Computed values

With DFT (r2SCAN), we obtain for Ni2GeSi (space group P4/nmm) (-3% biaxial strain in the (001) plane) an atomic volume of 11.7 Å³/atom.
With hybrid DFT (HSE06), we obtain for LiLu2NbO6 (space group P21/c, #14) (-1.6% biaxial strain in the (010) plane) (remark: doubtful) a hole eff. mass (directional harmonic avg.) of 2.892 m₀.
Calculations on AlLiO6PbSn (space group R3, #146) with mBEEF yield an atomic volume of 11.3 Å³/atom.
With hybrid DFT (HSE06), we obtain for LiNbRhIn (space group F-43m) (on the lattice of LiNbRhAl) a theoretical E_g of 1.10 eV.
With PBEsol+SOC, we obtain for CoLu (space group Pm-3m, #221) a net magnetization of 0.14 μB/atom.
Calculations on C4H7I2NS2 (space group Cc, #9) (at 2.5 GPa) with HSE06+D3(BJ) (remark: doubtful) yield an average electron effective mass of 7.86 m₀.
With PET-OMat-S (machine-learned potential), we obtain for CrGeNi (space group P63/mmc, #194) (remark: not the ground state; without LO-TO splitting) a highest phonon wavenumber at q = 0 (without LO–TO splitting) of 293 cm-1.
Calculations on Ba2NbO6Sc (space group Amm2, #38) (-1.5% biaxial strain in the (010) plane) with hybrid DFT (HSE06) yield a theoretical E_g of 2.52 eV.
Calculations on CdPd3 (space group Pm-3m, #221) with BEEF-vdW yield a density of states within about 0.2 eV of the Fermi energy of 1.062 states/eV per atom, a Fermi velocity averaged over the Fermi surface of 3.470 10⁵ m/s, a polycrystalline shear modulus in the Voigt-Reuss-Hill approximation of 31.16 GPa, a Young's modulus (Voigt–Reuss–Hill average) of 86.05 GPa, an elastic stiffness c11 of 137.7 GPa and an elastic stiffness c12 of 111.7 GPa.
With SevenNet-l3i5 (machine-learned potential), we obtain for NaCuSe (space group P63/mmc) a formation enthalpy of -0.62 eV per atom.
With hybrid DFT (HSE06), we obtain for Al3As2B3N4 (space group P3m1, #156) a theoretical E_g of 0.00 eV.
Calculations on HfTi3N2 (space group Imma) with DFT (PBEsol) yield a crystal density of 7.557 g/cc, a mean nearest-neighbor separation of 2.085 Å, a cell parameter a of 6.125 Å, a unit cell dimension b of 6.946 Å, a unit-cell parameter c of 7.233 Å and an average of the 3 shortest interatomic distances from the Hf site of 2.164 Å.
With DFT (r2SCAN), we obtain for La6O6S2Se (space group P-31m, #162) a formation enthalpy of -3.49 eV per atom.
With DFT (r2SCAN), we obtain for Al2AsGa4Sb5 (space group C2, #5) (-1% biaxial strain in the (001) plane) (remark: doubtful) an average electron effective mass of 0.16 m₀.
With v2-sregTM, we obtain for ScTa2Ga4 (space group I4/mmm) a density of states within about 0.2 eV of the Fermi energy of 0.379 states/eV per atom.
With DFT-LDA, we obtain for CoO (space group F-43m) (spins tetrahedral) a largest atomic spin magnetic moment of 1.321 μ_B and an energy referenced to the solution from a parallel initial spin alignment of 9.413 meV per Co atom. As measured, CoO (Fm-3m) has an ordered moment of 3.8 μB (for Co, bulk).
Calculations on rock-salt indium antimonide (space group Fm-3m, #225) (at 1 GPa) with DFT-LDA yield a density of states within about 0.2 eV of the Fermi energy of 0.629 states/eV per atom and a Fermi velocity averaged over the Fermi surface of 10.09 10⁵ m/s.
Calculations on CoZn5Zr (space group P4/mmm, #123) (-2.4% biaxial strain in the (001) plane) with DFT (PBEsol) yield a theoretical E_g of 0.00 eV.
With MGGAC, we obtain for InLuNiPd3 (space group R3m, #160) a density of states within about 0.2 eV of the Fermi energy of 0.563 states/eV per atom.
Calculations on InO3Sc (space group P2/m, #10) with DFT (r2SCAN) (remark: doubtful) yield a hole eff. mass (directional harmonic avg.) of 2.506 m₀.
Calculations on Ag2MgSe4Zr (space group I-4, #82) (on the lattice of MgAg2TiSe4) with HSE12s yield a theoretical minimum direct band gap of 3.127 eV, a hole eff. mass (directional harmonic avg.) of 1.036 m₀, a polycrystalline shear modulus in the Voigt-Reuss-Hill approximation of 8.17 GPa, a Young's modulus (Voigt–Reuss–Hill average) of 23.42 GPa, an elastic stiffness c11 of 68.39 GPa and an elastic stiffness c12 of 54.54 GPa.
Calculations on BaP2HfO6 (space group R-3) with DFT (r2SCAN) yield a bulk modulus of 67 GPa.
Calculations on C7H10O5 (space group P1) with DFT-LDA (remark: doubtful) yield an average electron effective mass of 5.21 m₀.
With hybrid DFT (HSE06), we obtain for Al6PSb5 (space group Pmmm, #47) (at 4.5 GPa) a density of states within about 0.4 eV of the Fermi energy of 0.383 states/eV per atom.
Calculations on AlGa2InP4 (space group P-42m, #111) with hybrid DFT (HSE06) yield a theoretical E_g of 2.25 eV.
Calculations on Lu2Pd5B4 (space group Fmmm) with hybrid DFT (HSE06) yield an atomic volume of 13.5 Å³/atom.
With DFT (r2SCAN), we obtain for BiErPd (space group F-43m, #216) an atomic volume of 24.7 Å³/atom.
Calculations on Co6TaW (space group I4mm, #107) with rSCAN yield an atomic volume of 11.5 Å³/atom.
With vdW-DF-cx, we obtain for MnAl2SnO6 (space group R3) a largest atomic spin magnetic moment of 4.445 μ_B.
With DFT (PBEsol), we obtain for Ag5V2 (space group I4/mmm, #139) an atomic volume of 15.6 Å³/atom.
Calculations on Fe4LiP4U (space group Cmmm, #65) with PET-OMat-S (machine-learned potential) yield a formation enthalpy of -0.74 eV per atom.
Calculations on Al7As4PSb2 (space group R3m, #160) with BEEF-vdW (remark: without LO-TO splitting) yield a highest phonon wavenumber at q = 0 (without LO–TO splitting) of 425 cm-1.